DFT results

compound	space group	case	theory	remark	result
rhombohedral Hf₂CH	R3̄m	oxygen incorporated on the carbon sublattice (OC), 1/7 substitution	rSCAN	-	density of states within about 0.4 eV of the Fermi energy 0.405 states/eV per atom
cubic CsKAgSbCl₆	F4̄3m	-	DFT-PBE	-	volume per atom 31.2 Å³ per atom
rhombohedral GaAl₃As₃Bi	R3m	-	DFT-PBEsol	-	volume per atom 24.9 Å³ per atom
rhombohedral ordered Sn₀.₂Si₀.₈C	R3m	indium incorporated on the tin sublattice (InSn), 1/4 substitution	PET-OMat-S+D3(BJ) (machine-learned potential)	-	substitution energy 0.94 eV
Co2C	Pnnm	(100) surface, 10.8 Å film	WC	-	density of states within about 0.2 eV of the Fermi energy 0.940 states/eV per atom; spin polarisation of the electronic states near the Fermi level -38.69 %; maximum local spin moment 0.920 μ_B
rhombohedral GaInO₃	R3c	(112̄0) face, 7.9 Å slab	DFT-PBEsol	-	ionization energy 6.94 eV
TiWNi2	P4/mmm	(110) surface, 7.5 Å film	DFT-PBEsol	-	calculated E_gap 0.00 eV
trigonal Zr₃CN₂	P3̄m1	(101̄0) face, 8.5 Å slab	optB88-vdW	-	density of states within about 0.2 eV of the Fermi energy 0.314 states/eV per atom
CuAuSn	-	(001) film, about 13 Å thick ({001} on the underlying tetragonal axes)	DFT-PBEsol	-	calculated E_gap 0.00 eV
SnSSe	Cm	sheet, 1 layer	PBE+D3(BJ)	-	effective mass of electrons 0.34 m0
SnGeO4	P-421m	Bi substituting for Sn, 1 in 4	RPBE	doubtful: it includes the strain energy of another functional's geometry	substitution energy 2.76 eV
orthorhombic TiVO₄	Cmmm	-	DFT-PBE	-	ΔHf -2.66 eV/atom
trigonal ordered AlP₀.₅Sb₀.₅	P3m1	(112̄0) face, 8.2 Å slab	DFT-PBEsol	-	average nearest-neighbor distance 2.416 Å; separation of the film's two opposite outermost atomic planes 7.265 Å; minimum atomic pair distance r_min 2.318 Å
ilmenite-type ZnSnO3	R-3	Sb substituting for Sn, 1 in 8	DFT-PBE	-	a-axis length 5.396 Å; c 14.34 Å; ⟨dNN⟩ (dopant site, 6-fold coordination) 2.053 Å; relative change in mean atomic volume 1.000 %
orthorhombic ordered Ga₀.₈Al₀.₂Sb₀.₆As₀.₄	Imm2	-	MACE-MPA-0 (machine-learned potential)	-	volume per atom 27.2 Å³ per atom
orthorhombic ordered AlTa₀.₇₅Nb₀.₂₅O₄	Immm	-	MACE-MPA-0 (machine-learned potential)	-	transverse acoustic velocity vT in polycrystalline form 4.090 km s⁻¹; elastic-constant Debye temperature TD 616.1 K
tetragonal ordered Cs₀.₂₅Na₀.₇₅	P4/mmm	-	DFT-PBEsol	-	density of states within about 0.4 eV of the Fermi energy 0.699 states/eV per atom; largest normal-mode wavenumber at the simulation cell's Brillouin-zone center 112.2 1/cm
trigonal ordered W₀.₅Mo₀.₅SSe	P3m1	neutral selenium vacancy (VSe) (next to 3 W), 24 atoms per supercell, pure elements as reference	DFT-PBEsol	doubtful: it includes the strain energy of another functional's geometry	defect formation enthalpy ΔHf 2.98 eV
FeB-type titanium monosilicide	Pnma	-	DFT-PBEsol	-	density of states within about 0.2 eV of the Fermi energy 0.311 states/eV per atom
InAlN2	Pmn21	-	PET-OMAD-S (machine-learned potential)	-	volume per atom 12.7 Å³ per atom
monoclinic Sc₄AlInN₆	C2/m	oxygen incorporated on the nitrogen sublattice (ON) (next to 2 Al, 1 In and 3 Sc), doped with 8.33% oxygen	DFT-PBE	-	a-axis length 16.35 Å; unit-cell edge length b 3.182 Å; c 5.506 Å; ⟨dNN⟩ (dopant site, 6-fold coordination) 2.295 Å; relative change in mean atomic volume 0.036 %
orthorhombic MgAlB₄	Immm	neutral magnesium vacancy (VMg), supercell of 24 atoms	DFT-r2SCAN	-	average outward displacement of the defect's nearest neighbors -0.022 Å; maximum displacement of a host atom from its unrelaxed position 0.080 Å
alpha-tin monoxide	-	neutral tin vacancy (VSn), 32-atom supercell, O-rich conditions	r²SCAN+rVV10	-	defect formation enthalpy ΔHf -0.99 eV
HgBa2CuO4	P4/mmm	-	PBEsol+U	-	density of states within about 0.4 eV of the Fermi energy 0.108 states/eV per atom